First-principles data

Task: estimate the vdW-DF3-opt2 result for PdNb2Te6 (space group C2/m, #12).
Answer: average volume per atom 26.9 Å3/atom

Task: estimate the r2SCAN+D3(BJ) result for Hf2SSe2Te (space group P3m1, #156).
Answer: density of states within about 0.2 eV of the Fermi energy 0.127 states/eV per atom

Task: estimate the MACE-MPA-0+D3(BJ) (machine-learned potential) result for Sr6SiGeO2 (space group Imm2, #44).
Answer: E_f -1.52 eV/atom

Task: estimate the evGW0@r2SCAN result for wolframite-type indium niobate.
Answer: theoretical energy gap 5.09 eV

Task: estimate the TPSSh result for Au2MgSiTe4 (space group I-4, #82).
Answer: theoretical smallest direct gap 0.791 eV

Q: What does MACE-MPA-0 (machine-learned potential) give for CsKOsO4 (space group I-4, #82)?
A: The Voigt–Reuss–Hill shear modulus is 3.33 GPa, the Young's modulus E in the Hill approximation is 9.41 GPa, the c11 is 33.73 GPa, the c12 is 15.09 GPa, the c13 is 12.42 GPa and the c33 is 22.30 GPa.

Task: estimate the PBEsol result for Nb2W3C2N3 (space group P-6m2, #187).
Answer: density of states within about 0.2 eV of the Fermi energy 0.265 states/eV per atom, Voigt–Reuss–Hill shear modulus 219.2 GPa, Young's modulus E in the Hill approximation 548.3 GPa, c11 643.3 GPa, c12 233.2 GPa and c13 186.6 GPa

Task: estimate the PBEsol result for AgGaSe2O8 (space group C2/m) (-3% biaxial strain in the (001) plane).
Answer: strain energy per atom 10.13 meV atom⁻¹ and average in-plane stress (σxx + σyy)/2 (tensile > 0) -4.132 GPa